Calculated properties

free-standing monolayer phosphorene with an N adatom by r2SCAN+rVV10 + spin-orbit coupling (remark: the same atoms are lower as another defect; such values missed their lab check) -> (+1/0) thermodynamic transition level above the valence band edge 0.14 eV, (+1/0) thermodynamic transition level below the conduction band edge 0.89 eV, ε(+1/0) − E$_{vac}$ -5.06 eV, (0/-1) thermodynamic transition level above the valence band edge 0.70 eV, (0/-1) thermodynamic transition level below the conduction band edge 0.33 eV, ε(0/-1) − E$_{vac}$ -4.50 eV
α-quartz silicon dioxide [#154], Nb$_\text{Si}$ by DD-RSH-CAM (remark: less sure for a partly filled d or f shell; a charge may not be stable; the carriers may be the host's own; the host's gap may be too wide; this method missed its lab check) -> (-2/-3) thermodynamic transition level above the valence band edge 10.74 eV, (-2/-3) thermodynamic transition level below the conduction band edge 0.19 eV
tetragonal barium titanium oxide, Al$_\text{Ti}$ by r2SCAN with HSE06 band edges + a polaron self-interaction correction (remark: the perfect host is probably unstable at 0 K; a charge may not be stable; the host's gap is unsure; the carriers probably lie mostly on the host's atoms; this method missed its lab check) -> (+1/0) thermodynamic transition level above the valence band edge 0.49 eV, (+1/0) thermodynamic transition level below the conduction band edge 2.82 eV, (0/-1) thermodynamic transition level above the valence band edge 0.57 eV, (0/-1) thermodynamic transition level below the conduction band edge 2.74 eV
trigonal yttrium oxide fluoride, C$_\text{F}$ by DD-RSH-CAM (remark: an unsure finite-size correction; the host's gap may be too wide) -> (+5/+3) thermodynamic transition level above the valence band edge 4.00 eV, (+5/+3) thermodynamic transition level below the conduction band edge 4.52 eV